Compound	System	Method	Isotropic ¹¹B hyperfine coupling constant [MHz]	Dipolar hyperfine coupling T of ¹¹B (A∥ = a_iso + 2T) [MHz]	Boron-11 quadrupole coupling constant (QCC) [MHz]	∫(ρ↑ − ρ↓) dV over the atom's Voronoi cell [electrons]
c-BN	carbon substitutional on nitrogen paired with the boron vacancy, charge -1, spin 1/2, about Cs symmetry, nucleus: B with 4 N at 1.52 to 1.59 Å, 1.52 Å from the atom with the most spin, mean of 2 alike, the higher in isotropic coupling's size of 2 such	PBEsol on HSE06 geometries	-8.94	1.62	-0.59	-0.001